Formula  Symmetry  System  Functional  Remark  Static dielectric constant κ
Al$_{8}$NP$_{7}$  P-4m2, no. 115  -  DFT (PBEsol)  doubtful  11.3
MgCdZn2S4  R3m  -3.6% uniaxial strain along [11-20]  DFT (PBEsol)  -  8.7
LiY2C3O9F  P-6m2  -  DFT (PBEsol)  -  15.2
Bi$_{2}$NbO$_{8}$Ta  P2, no. 3  -  DFT (r2SCAN)  -  55.1
As$_{2}$In$_{2}$KORb  Cm, no. 8  -  DFT (PBEsol)  doubtful  15.0
Al$_{3}$InS$_{2}$Si$_{2}$  C2, no. 5  -  DFT (PBEsol)  -  14.2
NaScPb2O6  R3  +0.5% biaxial strain in the (10-10) plane  DFT (PBEsol)  doubtful  16.4
Li$_{2}$Rb$_{2}$SeTe  Imma, no. 74  uniaxial strain ∥ [001]: +2%, transverse dimensions constant  DFT (PBEsol)  -  9.2
CN$_{2}$O$_{2}$Y$_{2}$  P-3m1, no. 164  +6.75% shear, axes [11-20] and [1-100]  DFT (r2SCAN)  -  11.1
In$_{4}$S$_{4}$SeTe  Imm2, no. 44  -  r2SCAN+D3(BJ)  -  8.0
Al$_{3}$In$_{5}$P$_{8}$  R3m, no. 160  -  DFT (PBEsol)  doubtful  12.5
Li4HF3  Pm-3m  -  DFT (PBEsol)  -  9.9